Computed values

Q: What does r2SCAN+rVV10 give for a freestanding ZrO$_2$ membrane with (111) faces and 6 cation layers, derived from the polar oIII polymorph (Pca2_1) (polar axis c, with 1 × (OH⁻ added on the positive face and H⁺ added on the negative face), doped with 1 Si for Zr per 46 Å² cell, dopants in the outermost cation layer at the polarization's positive face) (remark: not checked against measurements)?
A: The mean effective co-ordination number of silicon is 4.0, the mean Si–ligand bond length is 1.640 Å, the average Bader charge of Si is 3.20 e and the mean change in the vectors of bonds distant from the dopant sites is 0.01 Å.